Simulation summary

We ran DFT-r2SCAN on orthorhombic Mn2PdN (Pmmn) and found that its mean atoms-in-molecules (AIM) charge on Mn is 1.09 e, its mean atoms-in-molecules (AIM) charge on Pd is -0.59 e and its mean atoms-in-molecules (AIM) charge on N is -1.59 e.